The ligand transfer F* + SiCl4 → Cl* + SiFCl3, which hands Cl to a top Al atom (originally bonded to 6 F; already with 2 Cl in place of as many F) on six-coordinate site of α-AlF3(01-12) (1.92 nm² supercell) was studied in rev-vdW-DF2//r2SCAN+rVV10 (remark: not checked against measurements; other bonds change too; the ligand ends on another atom), where its ΔEr from isolated reactants to desorbed products equals 0.54 eV.
Within r2SCAN+rVV10, the reaction SiMe2(NMe2)2 → SiMe2(NMe2)* + NMe2* (SiMe2(NMe2)2 = bis(dimethylamino)dimethylsilane) on bare Ru(0001) (1.01 nm² cell) (remark: not checked against measurements) is found to have an E(adsorbed products) − E(separated reactants) of -2.41 eV.